DFT results

Calculations on Na2InUTe4 in P2/m with r²SCAN+rVV10 yield a ΔEf of -0.92 eV per atom.
Calculations on Pd2Au2In3 in Cmmm with DFT-r2SCAN yield a worst-axis ρ0λ of 14.5 ×10⁻¹⁶ Ω m².
With r²SCAN+rVV10, we obtain for K5BaI6 in C2/m an average QTAIM atomic volume of K of 22.9 Å³, an average QTAIM atomic volume of Ba of 32.6 Å³ and an average QTAIM atomic volume of I of 61.3 Å³.
With r²SCAN+rVV10, we obtain for PbSnTe2 in R-3m an energy offset between the first and second valence bands of 1.45 eV.
With DFT-r2SCAN, we obtain for Cs-I a ΔEf of 0.00 eV per atom.
Calculations on FrNaS in P4/nmm with r²SCAN+rVV10 yield an electron effective mass for density of states calculations of 0.25 m_e, an effective density of states in the conduction band at 300 K of 3.1e+18 per cm³, an energy of the next conduction band above the lowest one of 0.27 eV, a valence-band hole effective mass of 2.2 m_e, a valence-band density-of-states effective mass of 3.7 m_e and a valence-band effective DOS at 300 K of 1.8e+20 per cm³.
Calculations on K2Pu3O8(TeO3)2 in P-1 with DFT-r2SCAN yield an electron effective mass m* of 22.00 m_e.
With DFT-r2SCAN, we obtain for Sc3Co2Pd in P4/mmm a shortest Sc–Co distance of 2.70 Å and a shortest Sc–Pd distance of 2.84 Å.
With DFT-r2SCAN, we obtain for RbPu(AsO4)2 in P-1 a V/N of 18.2 Å3/atom.
With DFT-r2SCAN, we obtain for MgNbB4 in P6/mmm a DOS at the Fermi level of 0.34 per eV per atom.
Calculations on YCu4Zn in F-43m with DFT-r2SCAN yield a ΔEf of -0.23 eV per atom.
With DFT-r2SCAN, we obtain for Sc2Zn3In3 in Pm an imaginary part of the interband dielectric function at 3 eV of 16 and an imaginary part of the interband dielectric function at 5 eV of 8.7.